Simulation summary

the aqueous cleavage of the Si-N bond of Si(SiH3)2(NH2)-NHSiH3 (a cluster model of silicon-rich nitride) by water (helped by H3PO4) (extra explicit waters: 3, etchant: 1 M, mechanism: associative) was studied in LC-ωPBE-D3(BJ)/SMD//B3LYP-D4 (remark: this method missed its lab check), where its Gibbs energy of the fourth intermediate relative to the separated reactants (adduct, 25 °C) equals -17.1 kJ/mol, its Gibbs energy of the fifth transition state relative to the separated reactants (Si-O breaks, 25 °C) equals 6.4 kJ/mol, its Gibbs energy of the fifth intermediate relative to the separated reactants (adduct, 25 °C) equals -16.4 kJ/mol and its Gibbs energy of the product complex relative to the separated reactants (25 °C) equals -30.8 kJ/mol.